DFT results

At the r²SCAN+rVV10 level, KCeFeS3 (Cmcm) shows a formation enthalpy of -1.57 eV per atom.

At the r²SCAN level, Sc3SbS (C2/c) shows a formation enthalpy of -1.27 eV per atom.

At the r²SCAN+rVV10 level, NiFeTe (P-3m1) shows a formation enthalpy of -0.13 eV per atom.

According to r²SCAN, LuCrO4Cl (C2/m) has a formation enthalpy of -2.49 eV per atom.

According to r²SCAN, Y2Nb2C3 (C2/m) has a formation enthalpy of -0.58 eV per atom.

At the r²SCAN level, MgIn4 (I4/m) shows a formation enthalpy of -0.05 eV per atom.

According to r²SCAN, TiCo3P2 (C2/m) has a formation enthalpy of -0.71 eV per atom.

According to r²SCAN+rVV10, Tl3Tb2DyTe6 (C2/m) has a formation enthalpy of -1.24 eV per atom.

At the r²SCAN+rVV10 level, CsPbSbBr6 (P312) shows a formation enthalpy of -1.08 eV per atom.

At the r²SCAN level, Mn17Fe12 (I-43m) shows a formation enthalpy of 0.11 eV per atom.

According to r²SCAN+rVV10, In5Ga2Bi5 (C2/m) has a formation enthalpy of 0.09 eV per atom.

At the r²SCAN+rVV10 level, TlSnSe3 (P-1) shows a formation enthalpy of -0.39 eV per atom.

At the r²SCAN level, TaCoP2 (Pnma) shows a formation enthalpy of -0.72 eV per atom.

At the r²SCAN level, Ti2Co3Al (Cmmm) shows a formation enthalpy of -0.49 eV per atom.

At the r²SCAN level, Y3ScIn (Cmcm) shows a formation enthalpy of -0.22 eV per atom.

At the r²SCAN level, MgPt2Ge (Cmcm) shows a formation enthalpy of -0.66 eV per atom.

According to r²SCAN, SrCuGa3 (I4mm) has a formation enthalpy of -0.43 eV per atom.

At the r²SCAN level, ordered Sc3PTe1.5S0.5 (C2/m) shows a formation enthalpy of -1.63 eV per atom.

According to r²SCAN, Pu2Zr2O7 (Fd-3m) has a formation enthalpy of -3.65 eV per atom.

According to r²SCAN, BaAuZn (Immm) has a formation enthalpy of -0.57 eV per atom.

According to r²SCAN+rVV10, K2PuSbS4 (P2/m) has a formation enthalpy of -1.39 eV per atom.

According to r²SCAN, Y2Ag2US6 (C2/m) has a formation enthalpy of -1.62 eV per atom.

At the r²SCAN level, Cu5Au (P4/mmm) shows a formation enthalpy of 0.01 eV per atom.

According to r²SCAN, Ba4Pa3VO12 (Im-3m) has a formation enthalpy of -3.39 eV per atom.

According to r²SCAN, Zr3Ga (Pm-3m) has a formation enthalpy of -0.35 eV per atom.

At the r²SCAN+rVV10 level, Sr6As2PCl3 (C2/m) shows a formation enthalpy of -1.99 eV per atom.

At the r²SCAN level, LaPuCd2Sb2O2 (P4mm) shows a formation enthalpy of -1.77 eV per atom.

At the r²SCAN level, Y6Mg5Ge (Cmmm) shows a formation enthalpy of -0.23 eV per atom.

At the r²SCAN level, Zr3Cu2Al4 (C2/m) shows a formation enthalpy of -0.48 eV per atom.

According to r²SCAN, ordered NiRhAs0.5P0.5 (P4mm) has a formation enthalpy of -0.56 eV per atom.

According to r²SCAN, CrCoNiRh (Pmmm) has a formation enthalpy of -0.02 eV per atom.

At the r²SCAN level, MnPd2Cu (P4/mmm) shows a formation enthalpy of -0.36 eV per atom.